{"formula": "NiO3Tc", "sg": "R-3, #148", "case": "u: 8.8, double counting: following, bands: r2scan, kelvin: 600, wavelength: 633", "xc": "r²SCAN+DMFT at 600 K with U = 8.8 eV and no U on the anions", "DMFT-calculated reflectivity R at λ = 633 nm [%]": 19, "DMFT-calculated linear absorption coefficient for 633 nm light [per μm]": 11.7, "photon energy at α = 5 × 10⁴ cm⁻¹ for an insulator in DMFT [eV]": 0.8, "DMFT solar absorptance of an insulating film 200 nm thick [%]": 89}
{"formula": "NiO6TiTl2", "sg": "P21/c, #14", "case": "double counting: following, bands: r2scan, kelvin: 600, wavelength: 633", "xc": "r²SCAN+DMFT at 600 K with no U on the anions", "DMFT-calculated reflectivity R at λ = 633 nm [%]": 26, "DMFT-calculated linear absorption coefficient for 633 nm light [per μm]": 10.1, "photon energy at α = 5 × 10⁴ cm⁻¹ for an insulator in DMFT [eV]": 1.6, "DMFT solar absorptance of an insulating film 200 nm thick [%]": 68}
{"formula": "NbO4Ti", "sg": "Pc, #7", "case": "double counting: following, bands: r2scan, kelvin: 600, wavelength: 633", "xc": "r²SCAN+DMFT at 600 K with no U on the anions", "DMFT-calculated reflectivity R at λ = 633 nm [%]": 15, "DMFT-calculated linear absorption coefficient for 633 nm light [per μm]": 8.2, "photon energy at α = 5 × 10⁴ cm⁻¹ for an insulator in DMFT [eV]": 0.8, "DMFT solar absorptance of an insulating film 200 nm thick [%]": 66}
{"formula": "vanadium(IV) oxide", "sg": "P4/nmm, #129", "case": "double counting: following, bands: r2scan, kelvin: 600, wavelength: 633", "xc": "r²SCAN+DMFT at 600 K with no U on the anions", "DMFT-calculated reflectivity R at λ = 633 nm [%]": 18, "DMFT-calculated linear absorption coefficient for 633 nm light [per μm]": 6.2, "photon energy at α = 5 × 10⁴ cm⁻¹ for an insulator in DMFT [eV]": 1.5, "DMFT solar absorptance of a 200 nm film [%]": 54}
{"formula": "O4TaTi", "sg": "I41md, #109", "case": "double counting: following, bands: r2scan, kelvin: 600, wavelength: 633", "xc": "r²SCAN+DMFT at 600 K with no U on the anions", "DMFT-calculated reflectivity R at λ = 633 nm [%]": 17, "DMFT-calculated linear absorption coefficient for 633 nm light [per μm]": 5.8, "photon energy at α = 5 × 10⁴ cm⁻¹ for an insulator in DMFT [eV]": 1.9, "DMFT solar absorptance of an insulating film 200 nm thick [%]": 49}
{"formula": "LTT La2NiO4", "case": "double counting: following, bands: r2scan, kelvin: 600, wavelength: 633", "xc": "r²SCAN+DMFT at 600 K with no U on the anions", "DMFT-calculated reflectivity R at λ = 633 nm [%]": 15, "DMFT-calculated linear absorption coefficient for 633 nm light [per μm]": 0.1, "photon energy at α = 5 × 10⁴ cm⁻¹ for an insulator in DMFT [eV]": 4.3, "DMFT solar absorptance of a 200 nm film [%]": 4}
{"formula": "nickel manganite", "sg": "P4122, #91", "case": "double counting: fixed, bands: r2scan, kelvin: 600, wavelength: 633", "xc": "r²SCAN+DMFT at 600 K with no U on the anions and a fixed double counting", "DMFT-calculated reflectivity R at λ = 633 nm [%]": 25, "DMFT-calculated linear absorption coefficient for 633 nm light [per μm]": 15.4, "photon energy at α = 5 × 10⁴ cm⁻¹ for an insulator in DMFT [eV]": 0.8, "DMFT solar absorptance of an insulating film 200 nm thick [%]": 86}
{"formula": "MoO3Y", "sg": "Pnma, #62", "case": "double counting: following, bands: r2scan, kelvin: 600, wavelength: 633", "xc": "r²SCAN+DMFT at 600 K with no U on the anions", "DMFT-calculated reflectivity R at λ = 633 nm [%]": 18, "DMFT-calculated linear absorption coefficient for 633 nm light [per μm]": 15.3, "photon energy at α = 5 × 10⁴ cm⁻¹ for an insulator in DMFT [eV]": 1.2, "DMFT solar absorptance of a 200 nm film [%]": 69}